DFT results

K$_2$S$_4$SnTh in P2/m, no. 10, on the lattice of Tl2ThSnS4 / DSH / calculated energy gap 2.29 eV
Bi$_4$GeSTe$_6$ in P$\bar{3}$m1, no. 164 / optPBE-vdW / calculated energy gap 0.48 eV
calcium tungsten oxide (CaWO$_4$) in P2/c, no. 13 / M06-SX / calculated energy gap 5.50 eV
Ta2VN3 in Amm2 / LAK / calculated energy gap 0.00 eV
LuOPZn in R$\bar{3}$m, no. 166 / HSE06 / calculated energy gap 1.78 eV
Ag$_2$Al$_3$LiO$_6$ in C2/m, no. 12, on the lattice of LiAg2Ga3O6 / DSH / calculated energy gap 4.08 eV
hafnium molybdate (HfMo$_2$O$_8$) in P$\bar{3}$m1, no. 164 / r2SCAN+D3(BJ) / calculated energy gap 3.78 eV
BaO$_3$Pd in P6$_3$/mmc, no. 194 / HSE06 / calculated energy gap 3.15 eV